Calculations on C2H2 adsorbed on Ru(10-15) with rev-vdW-DF2 yield a shortest interfacial C–Ru bond, adsorbate C to surface Ru of 2.10 angstrom, a shortest interfacial H–Ru bond, adsorbate H to surface Ru of 1.89 angstrom, a longest C-H bond length in the adsorbate of 1.19 angstrom and an adsorbate C–C bond length of 1.43 angstrom.